When substitutional niobium on the silicon site in zincblende SiGe (an ordered alloy, charge 0, spin 1/2, about D2d symmetry, nucleus: Si with 4 Ge at 2.40 Å, 3.95 Å from the atom with the most spin, mean of 4 alike) is calculated with PBEsol on HSE06 geometries (remark: the isotropic part lacks core polarization), the ²⁹Si Fermi contact term is -1.53 MHz and the ²⁹Si dipolar hyperfine coupling T (A∥ = a_iso + 2T) is 0.45 MHz.